DFT results

According to r2SCAN+rVV10, the reaction Se-Se + HBr → Se-Br + H-Se of one molecule with one Se-Se bond in amorphous GeSe2 (at one 2.41 Å bond picked for a low transition state, with the attacked Se bonded to 1 Ge and 1 Se, and the leaving Se to 1 Ge and 1 Se at an angle of 86° to the bond, in the product) (remark: a learned potential made the glass) has an attacked selenium to leaving selenium distance of 3.63 angstrom, an internuclear distance r between the attacked selenium and the bromine of the attacking molecule of 2.39 angstrom, a Br–H distance (Br from the molecule, H the transferred atom) of 2.51 angstrom and a Se(leaving)–H(transferred) distance of 1.47 angstrom.